Simulation summary

We ran PBE0-D3(BJ)//ωB97X-D3(BJ) on the dissociative attachment process e + CH2OH → H⁻ + HOCH in the gas phase (parent molecule: hydroxymethyl radical) (remark: not checked against measurements) and found that its thermodynamic threshold energy at 0 K is 3.08 eV.
When a neutral V atom interacting with a neutral W atom in vacuum (lowest electronic state found, relative to the separate atoms) is calculated with scalar-relativistic LDA (remark: not checked against measurements), the E_int at R = 0.7 Å is 643.2 eV, the E_int at R = 0.8 Å is 360.0 eV and the E_int at R = 0.9 Å is 204.2 eV.
When a neutral V atom interacting with a neutral Y atom in vacuum (lowest electronic state found, positive if the Y end is positive) is calculated with scalar-relativistic r²SCAN, the dipole at 0.6 Å internuclear separation is 2.72 D, the dipole at 0.7 Å internuclear separation is 2.53 D, the dipole at 0.8 Å internuclear separation is 1.29 D, the dipole at 0.9 Å internuclear separation is 0.72 D, the dipole at 1 Å internuclear separation is 0.15 D and the dipole at 1.1 Å internuclear separation is 0.17 D.
When the removal of one surface atom as CoF3(g) on initially bare CoSi2(111), ending in a Si-Co-Si trilayer, after adsorbing 8.2 F per nm² (1.10 nm² cell) is calculated with RPBE//r²SCAN+rVV10 (remark: not checked against measurements; an upper bound), the minimum removal energy over the sites sampled, any ligands coming from the surface is 7.99 eV.
We ran harmonic transition-state theory on r²SCAN+rVV10//rev-vdW-DF2 on the reaction H2* → 2 H* on Ru(0001) precovered with 2.0 CH2CHCHCH2 per nm² (1.02 nm² cell) (remark: the same calculation in rev-vdW-DF2 missed its lab check on clean surfaces' barriers) and found that its base-10 logarithm of the per-site reverse rate constant in s⁻¹ at 300 °C and unit coverages is 7.0 and its log10 of the reactive sticking probability at 300 °C, assuming no blocking by the layer is 0.0.
When B-doped wurtzite GaN with B on 8.33% of cation sites ((0001) film at -2% biaxial strain, one quasi-random Ga44B4N48 cell, single domain) is calculated with DFT (PBEsol) (remark: not checked against measurements), the elastic stiffness coefficient c11 (Voigt notation) is 401 GPa, the elastic stiffness coefficient c12 (Voigt notation) is 164 GPa, the elastic stiffness coefficient c13 (Voigt notation) is 106 GPa, the elastic stiffness coefficient c33 (Voigt notation) is 434 GPa and the elastic stiffness coefficient c44 (Voigt notation) is 95 GPa.
We ran r²SCAN+rVV10 on the reaction Al-O + NH3 → Al-NH2 + H-O of one molecule with one Al-O bond in amorphous Zr2Al2O7 (at one 1.78 Å bond picked as typical, with the attacked Al bonded to 5 O, and the leaving O to 2 Al and 1 Zr at angles of 95° and 136° to the bond, in the product) (remark: a learned potential made the glass; other bonds change too; the attacked bond doesn't fully break) and found that its interatomic distance from the attacked Al center to the leaving-group O is 1.80 Å, its Al–N_mol distance at the attacked Al is 1.81 Å, its separation between the incoming molecule's N and the transferred H is 3.34 Å and its O(leaving)–H(transferred) distance is 1.04 Å.
We ran scalar-relativistic ωB97M-V on a neutral Se atom interacting with a neutral Xe atom in vacuum (lowest electronic state found, relative to the separate atoms) (remark: not checked against measurements) and found that its E_int at R = 1.3 Å is 71.73 eV, its E_int at R = 1.4 Å is 49.09 eV, its E_int at R = 1.5 Å is 33.33 eV, its E_int at R = 1.6 Å is 22.42 eV, its E_int at R = 1.8 Å is 9.851 eV and its E_int at R = 2 Å is 4.170 eV.
We ran transition-state theory on ωB97M(2)//PBE0-D3(BJ) with Lindemann falloff on the gas-phase reaction Al(CH3CH(CH2)CH3)2(hfac) → AlH(CH3CH(CH2)CH3)(hfac) + CH3C(CH2)CH3 (hfac: hexafluoroacetylacetonate) (remark: the same calculation in ωB97M-V missed its lab check on main-group rates) and found that its log10 of the first-order rate constant in s⁻¹ at 300 °C under 100 Pa of N2 is -4.6.
We ran ωB97M-V/SMD//B3LYP-D4 on the aqueous cleavage of the Si-N bond of Si(NH2)3-NHSiH3 (a cluster model of silicon nitride) by acid hydrolysis with H3O⁺ (3 further explicit waters, etchant at 1 mol/L, associative path) (remark: this method missed its lab check; the change with temperature is unreliable; probably overstates the barrier, as another protonated group would leave first; another path, with a much lower barrier, may be taken instead; ωB97M-V's Si-N barriers are far below those from measured etch rates) and found that its free energy of activation ΔG_act (80 °C, max. rise from reactants or any prior minimum) is 64.2 kJ/mol, its log₁₀(k_TST/s⁻¹) per bond (80 °C, [etchant] = 1 M) is 3.4, its free energy of activation ΔG_act (160 °C, max. rise from reactants or any prior minimum) is 66.6 kJ/mol and its log₁₀(k_TST/s⁻¹) per bond (160 °C, [etchant] = 1 M) is 4.9.
We ran r²SCAN+rVV10 on a shorted metal-ferroelectric-metal structure of Pca2_1 Hf0.5Zr0.5O2(001) with Mo(110) as top and bottom electrodes (8 cation planes thick, ordered alloy, bcc Mo strained to fit the film, abrupt single-domain model, polarization counted from cubic fluorite, polarized from bottom to top, with one O vacancy between cation planes 1 and 2 from the bottom, on a site that is fourfold in the bulk, one per 79 Å², neutral cell, planes counted from the interface that the polarization points away from) (remark: not checked against measurements; the defect is spread over several sites) and found that its local band energy relative to EF in cation plane 7, with the defect minus without is -0.04 eV and its local band energy relative to EF in cation plane 8, with the defect minus without is 0.00 eV.
When the intermediate in the aqueous cleavage of the Si-C bond of SiF3-CH2CH2SiH3 (a cluster model of SiC or SiCO) by water (3 further explicit waters, in pure water, associative path; at this point: adduct) is calculated with ωB97M-V/SMD//B3LYP-D4, the Wiberg bond index of the Si–C bond to the leaving group is 0.74, the IAO partial charge of the central Si is 1.92 e, the leaving-carbon IAO charge is -0.73 e and the new-bond Si–O Wiberg index is 0.65.